transition-state theory on r²SCAN+rVV10 run on methylated amorphous SiO2 (a model of SiOCH), with 2.8 Si-CH3 and 1.4 OH per nm², tricarbonyl(1,3-cyclohexadiene)ruthenium adsorbed on a full inhibitor layer of (dimethylamino)trimethylsilane (bound by SiMe3(NMe2) + H* → SiC3H9* + C2H7N; 0.7 per nm²), 1.45 nm² cell (remark: not checked against measurements; one patch of a glass that a learned potential made; the slab may have a lower form; with estimated vibrations) finished: E_a(molecular desorption, 250 °C) in the Arrhenius rate law = 0.53 eV, lg(A/s⁻¹) for desorption of the undissociated molecule, T = 250 °C = 18.1, log10(k_des/s⁻¹) for molecular desorption at 150 °C = 11.7, log10(k_des/s⁻¹) for molecular desorption at 250 °C = 12.9
transition-state theory on ωB97M-V//r²SCAN+rVV10 run on a-Si3N4 with 4.3 NH2/nm² and 4.3 NH/nm², tetrakis(dimethylamido)hafnium adsorbed on a full inhibitor layer of pivalic acid (bound by tBuCOOH + NH2* → C5H9O2* + NH3; 3.4 per nm²), less one molecule per cell,, slab cell with a surface area of 1.16 nm² (remark: not checked against measurements; one patch of a glass that a learned potential made; the slab has a lower form; with estimated vibrations) finished: E_a(molecular desorption, 250 °C) in the Arrhenius rate law = 0.72 eV, log10(k_des/s⁻¹) for molecular desorption at 150 °C = 10.4, log10(k_des/s⁻¹) for molecular desorption at 250 °C = 12.1
transition-state theory on rev-vdW-DF2//r²SCAN+rVV10 run on amorphous HfO2 with 6.7 OH per nm², dichlorobis(cyclopentadienyl)hafnium adsorbed on a full inhibitor layer of aniline (bound by aniline + OH* → C6H6N* + H2O; 4.2 per nm²), less one molecule per cell,, 1.19 nm² cell (remark: not checked against measurements; one patch of a glass that a learned potential made; with estimated vibrations) finished: E_a(molecular desorption, 250 °C) in the Arrhenius rate law = 0.65 eV, log10(k_des/s⁻¹) for molecular desorption at 150 °C = 9.8, log10(k_des/s⁻¹) for molecular desorption at 250 °C = 11.3, log10(k_des/s⁻¹) for molecular desorption at 350 °C = 12.3
transition-state theory on rev-vdW-DF2//r²SCAN+rVV10 run on pristine W(110), HfCl4 adsorbed on a full inhibitor layer of thiophene (bound by thiophene → C4H4S*; 2.7 per nm²), slab cell with a surface area of 1.48 nm² (remark: not checked against measurements; with estimated vibrations) finished: E_a(molecular desorption, 250 °C) in the Arrhenius rate law = 0.58 eV, log10(k_des/s⁻¹) for molecular desorption at 150 °C = 11.4, log10(k_des/s⁻¹) for molecular desorption at 250 °C = 12.7
transition-state theory on rev-vdW-DF2//r²SCAN+rVV10 run on pristine Ru(0001), TiCl4 adsorbed on a full inhibitor layer of acetic acid (bound by AcOH → C2H3O2* + ½ H2; 7.6 per nm²), slab cell with a surface area of 1.57 nm² (remark: not checked against measurements; the adsorbed precursor is ionized, so this holds only at about one per cell; with estimated vibrations) finished: E_a(molecular desorption, 250 °C) in the Arrhenius rate law = 0.51 eV, log10(k_des/s⁻¹) for molecular desorption at 150 °C = 10.1, log10(k_des/s⁻¹) for molecular desorption at 250 °C = 11.3, log10(k_des/s⁻¹) for molecular desorption at 350 °C = 12.0
transition-state theory on optB88-vdW//r²SCAN+rVV10 run on amorphous Al2O3 surface with an OH density of 7.2 nm⁻², Mo(C6H6)2 adsorbed on a full inhibitor layer of acetylacetone (enol) (bound by Hacac + OH* → C5H7O2* + H2O; 3.6 per nm²), slab cell with a surface area of 1.11 nm² (remark: not checked against measurements; a structure isn't fully relaxed; one patch of a glass that a learned potential made; the slab has a lower form; with estimated vibrations) finished: E_a(molecular desorption, 250 °C) in the Arrhenius rate law = 0.70 eV, log10(k_des/s⁻¹) for molecular desorption at 150 °C = 8.1, log10(k_des/s⁻¹) for molecular desorption at 250 °C = 9.7, log10(k_des/s⁻¹) for molecular desorption at 350 °C = 10.7
transition-state theory on rev-vdW-DF2//r²SCAN+rVV10 run on bare Mo(110), 1,3-diisopropylimidazol-2-ylidene adsorbed, 1.12 nm² cell (remark: this method missed its lab check on desorption) finished: E_a(molecular desorption, 250 °C) in the Arrhenius rate law = 3.54 eV, log10(k_des/s⁻¹) for molecular desorption at 150 °C = -22.8, log10(k_des/s⁻¹) for molecular desorption at 250 °C = -14.7, log10(k_des/s⁻¹) for molecular desorption at 350 °C = -9.2, log10(k_des/s⁻¹) for molecular desorption at 450 °C = -5.3
transition-state theory on optB88-vdW//r²SCAN+rVV10 run on bare Cu(111), tetrakis(dimethylamido)hafnium adsorbed on a full inhibitor layer of hexafluoroacetylacetone (enol) (bound by Hhfac → C5HO2F6* + ½ H2; 2.7 per nm²), less one molecule per cell,, 1.48 nm² cell (remark: not checked against measurements; the inhibitors move aside, over an unknown barrier; with estimated vibrations) finished: E_a(molecular desorption, 250 °C) in the Arrhenius rate law = 1.20 eV, log10(k_des/s⁻¹) for molecular desorption at 150 °C = 4.8, log10(k_des/s⁻¹) for molecular desorption at 250 °C = 7.5, log10(k_des/s⁻¹) for molecular desorption at 350 °C = 9.4